Computed values

## monoclinic Pt₃Zn₃Sn₂ (Pm), +0.8% uniaxial strain along [010]
DFT (PBE) results
lattice parameter a: 5.613 Å
lattice parameter b: 4.051 Å
unit-cell parameter c: 7.097 Å
ρ: 11.14 g/cc
mean NN distance: 2.592 Å
minimum first-shell coordination distance d_min of Sn: 2.625 Å

## cubic MgCr₂Te₄ (Fd3̄m), at 5 GPa
DFT (PBE) results
lattice parameter a: 11.32 Å
ρ: 5.848 g/cc
mean NN distance: 2.695 Å
mean distance between the tellurium site and the 4 closest atoms: 2.696 Å

## trigonal LaLuO₃ (lanthanum lutetium oxide) (P3m1), -1% biaxial strain in the (0001) plane
DFT (PBEsol) results
lattice parameter a: 3.710 Å
unit-cell parameter c: 5.942 Å
ρ: 8.483 g/cc
mean NN distance: 2.268 Å
minimum first-shell coordination distance d_min of La: 2.311 Å
d_max from La to its first coordination shell: 2.636 Å

## orthorhombic GeSiO₄ (Imm2)
r2SCAN meta-GGA results
lattice parameter a: 5.414 Å
lattice parameter b: 8.878 Å
unit-cell parameter c: 9.363 Å
ρ: 2.431 g/cc
mean NN distance: 1.634 Å

## LaYAl2O6 (I-42m), -1% biaxial strain in the (001) plane
DFT (PBE) results
lattice parameter a: 5.272 Å
unit-cell parameter c: 7.673 Å
ρ: 5.882 g/cc
mean NN distance: 2.012 Å
minimum first-shell coordination distance d_min of O: 1.907 Å
d_max from O to its first coordination shell: 1.918 Å

## monoclinic Pb₄S₃Se (C2/m)
r2SCAN meta-GGA results
lattice parameter a: 14.13 Å
lattice parameter b: 4.260 Å
unit-cell parameter c: 7.377 Å
ρ: 7.624 g/cc
mean NN distance: 2.999 Å
cell angle beta (conventional cell): 100.0 degrees

## orthorhombic Co₃Pd (Imm2), -3% uniaxial strain along [100]
DFT (PBEsol) results
lattice parameter a: 2.491 Å
lattice parameter b: 8.242 Å
unit-cell parameter c: 4.444 Å
ρ: 10.31 g/cc
mean NN distance: 2.478 Å
minimum first-shell coordination distance d_min of Pd: 2.491 Å

## rhombohedral Zn₂SSe (R3m), at 2 GPa
DFT (PBEsol) results
lattice parameter a: 3.849 Å
unit-cell parameter c: 18.88 Å
ρ: 4.973 g/cc
mean NN distance: 2.328 Å
minimum first-shell coordination distance d_min of Zn: 2.296 Å
d_max from Zn to its first coordination shell: 2.418 Å

## monoclinic SiSn (C2/c), +0.5% biaxial strain in the (001) plane
DFT (PBE) results
lattice parameter a: 8.623 Å
lattice parameter b: 8.619 Å
unit-cell parameter c: 7.282 Å
ρ: 4.419 g/cc
mean NN distance: 2.510 Å
minimum first-shell coordination distance d_min of Si: 2.388 Å

## Ga8SnGeO16 (P-1), -2% biaxial strain in the (010) plane
r2SCAN meta-GGA results
lattice parameter a: 5.994 Å
lattice parameter b: 6.431 Å
unit-cell parameter c: 7.884 Å
ρ: 5.777 g/cc
mean NN distance: 1.858 Å
minimum first-shell coordination distance d_min of Sn: 1.972 Å

## MnCoNi2 (Pmmm), -1.2% uniaxial strain along [100]
DFT (PBEsol) results
lattice parameter a: 2.432 Å
lattice parameter b: 3.529 Å
unit-cell parameter c: 4.934 Å
ρ: 9.070 g/cc
mean NN distance: 2.424 Å
minimum first-shell coordination distance d_min of Co: 2.432 Å

## rhombohedral K₂ClBr (R3̄m), +0.8% biaxial strain in the (0001) plane
DFT (PBE) results
lattice parameter a: 4.656 Å
unit-cell parameter c: 22.51 Å
ρ: 2.281 g/cc
mean NN distance: 3.254 Å
minimum first-shell coordination distance d_min of Br: 3.329 Å
d_max from Br to its first coordination shell: 3.329 Å